Simulation summary

Within r2SCAN+rVV10, Co2Se [Cmcm] is found to have a total magnetic moment per atom of 1.1 μ_B/atom.